First-principles data

compound	symmetry	system	method	remark	W$_{sep}$(with Ge) − W$_{sep}$(pure) per Ge atom for rigid cleavage [eV]	maximum traction under rigid separation (estimated at the PBEsol peak-traction opening) [GPa]	relative change in peak traction with respect to the pure crystal, estimated at the PBEsol peak opening [%]
Fe	Im$\bar{3}$m, no. 229	cleavage fracture on a (110) plane decorated with Ge_Fe substitutional defects, 1 Ge per 4 primitive in-plane unit cells (planar density 4.55 × 10¹⁴ cm⁻²), electrically neutral cell, fracture plane between layers initially 1.97 Å apart	RPBE on rescaled PBEsol geometries	not checked against measurements	-1.02	27.0	-10.5